According to r2SCAN+rVV10, a (110)-oriented cubic TiMo2Al surface (#216) (d_slab = 4.4 Å) has an electronic density of states near the Fermi level (within about 0.2 eV) of 1.028 states/eV per atom.
According to r2SCAN meta-GGA, orthorhombic Zr2CoSi (#26) has an electronic density of states near the Fermi level (within about 0.2 eV) of 0.902 states/eV per atom.
According to PET-MAD-S 1.6 (machine-learned potential), a (001)-oriented orthorhombic LaAu surface (#62) (d_slab = 8.9 Å) has a surface formation energy of 1.06 J/m².
At the GGA-PBEsol level, a (110)-oriented monoclinic K2SnBr4 surface (#12) (d_slab = 8.1 Å) shows an ionization energy of 5.83 eV.
According to r2SCAN+D3(BJ), a two-dimensional (2D) nanosheet of orthorhombic LaBrI2 (#63) (N = 2 layers) has a CBM depth below vacuum of 3.76 eV.
At the r2SCAN meta-GGA level, a (010)-oriented monoclinic Bi2InO4F surface (#12) (d_slab = 8.5 Å) shows an ionization energy of 5.73 eV.
At the BEEF-vdW level, a (110)-oriented cubic YZrZn2 surface (#225) (d_slab = 4.8 Å) (remark: doubtful: it includes the strain energy of another functional's geometry) shows a surface formation energy of 1.16 J/m².
According to PET-OMat-S (machine-learned potential), Co2Ni5Ir (I4/mmm) (remark: doubtful: the cell and its end members may not have kept one structure) has an excess enthalpy over a mechanical mixture of Pm-3m CoIr3 and Pm-3m CoNi3 of 6.536 meV atom⁻¹.